First-principles data

amorphous InGaZnO4 (cooled at 3 K/ps), 12 non-hydroxyl O atoms (those within 4 Å of the defect) at interstitial H (charge +1; as a hydroxyl; nearest metals Ga at 2.3 Å, Zn at 2.4 Å, Zn at 2.5 Å, Ga at 2.6 Å and Zn at 3.2 Å) by DFT (r2SCAN) (remark: not checked against measurements; a learned potential made the glass; without the cell's charged background, about 0.2 eV higher per unit of positive charge) → mean O 1s ΔBE (initial state, same atoms, defective minus defect-free) 0.01 eV